The (310) surface of Ta (Im-3m) was studied in DFT (r2SCAN), where its γ_surf equals 2.8 J/m^2. When Ta (Im-3m) is measured, the mean surface energy is 2.5 J/m² (at the melting point).
The (101) surface of Ag1 Hg2 In1 Te4 (I-42m) was studied in DFT (r2SCAN) (remark: perhaps lowered by a distortion), where its γ_surf equals 0.2 J/m^2.
The (001) surface of weberite-type Na2Te2O7 was studied in DFT (r2SCAN) (remark: may be polar), where its γ_surf equals 1.1 J/m^2.
Within DFT (r2SCAN), the (111) surface of VCoB3 (Cmcm) (no spin) is found to have a γ_surf of 2.6 J/m^2.